First-principles data

formula  case  functional  remark  result
regular Si-Si bond near the interface of SiO2 on Si(001) under 1.5% biaxial tension  d = 1.5 Å into Si from interface 1, site coordinated by 1 O and 3 Si atoms  HSE06  one site in one model  shortest distance across the site, Si-Si (charge state 0) 2.33 Å
regular homopolar Si-Si bond near the Si₄O₅N₂/Si(001) interface  d = 1.0 Å into Si from interface 1, site coordinated by 1 O and 3 Si atoms  HSE06  one site in one model  shortest distance across the site, Si-Si (charge state +2) 4.21 Å